Computed values

formula & symmetry & case & method & bulk modulus [GPa] \\
\hline
Cs3Cu2I & P4/mmm & on the lattice of Cs3Au2I & MACE-MPA-0+D3(BJ) (machine-learned potential) & 11 \\